First-principles data

m-hafnium oxide, Hf-site Cu (Cu_Hf); HSE06 (remark: this charge state isn't settled); distance from the Cu atom to its nearest neighbour, O (charge +3) 1.76 Å; displacement of the Cu atom from the lattice site (charge +3) 0.90 Å
rhombohedral BaTiO3 [R3m], Cu on Ti's site; r²SCAN (remark: this charge state isn't settled); distance from the Cu atom to its nearest neighbour, O (charge +1) 1.92 Å; displacement of the Cu atom from the lattice site (charge +1) 0.13 Å
hafnon (hafnium silicate), Hf-site Cu (Cu_Hf); DD-RSH-CAM; distance from the Cu atom to its nearest neighbour, O (charge +1) 1.89 Å; displacement of the Cu atom from the lattice site (charge +1) 0.47 Å; distance from the Cu atom to its nearest neighbour, O (charge -2) 2.10 Å; displacement of the Cu atom from the lattice site (charge -2) 0.06 Å; distance from the Cu atom to its nearest neighbour, O (charge -3) 2.21 Å; displacement of the Cu atom from the lattice site (charge -3) 0.00 Å